compound & symmetry & case & method & remark & surface energy [J/m²] \\
\hline
MgOsO4 & Cmmm & (010) surface, 6.5 Å film & rev-vdW-DF2 & doubtful: it includes the strain energy of another functional's geometry & 0.81 \\
rhombohedral CrAuTe₂(11-20) surface & R-3m & 3.9 Å thick film & PET-OMat-S (machine-learned potential) & - & 0.32 \\
HfIrGe & P63mc & (11-20) surface, 10.6 Å film & DFT-HSE06 & doubtful: it includes the strain energy of another functional's geometry & 1.47 \\
BaY4In5 & P4/mmm & (110) surface, 8.0 Å film & SOGGA & doubtful: it includes the strain energy of another functional's geometry & 0.95 \\
Pd2AgZn6 & P-62m & (10-10) surface, 6.4 Å film & DFT-r2SCAN & - & 1.23 \\
L12 CuPd₃(311) surface & - & 11.5 Å thick film & r2SCAN+rVV10 & - & 2.15 \\
CaAlF6 & Fm-3m & (001) surface, 4.0 Å film & WC & doubtful: it includes the strain energy of another functional's geometry & 0.34 \\
tetragonal RuCeAsO(101) surface & P4/nmm & 3.6 Å thick film & PET-OMat-S (machine-learned potential) & - & 1.08 \\